Cu3S3Y [R-3], element: Cu, temperature: 600, vacancies: 4 by PET-MAD corrected by r2SCAN, by classical dynamics (remark: from a line fitted to a curved Arrhenius plot) => activation energy of Cu's diffusion with 4% of its sites empty, in dynamics under a potential corrected by DFT 0.54 eV